First-principles data

Within r²SCAN, Mg2ZnTeS2 (Cmc21) is found to have a density of 3.43 g/cm^3, a formation energy ΔE_cp relative to the most competing phases of 78 meV atom⁻¹ and a cohesive energy per atom of 3.41 eV/atom.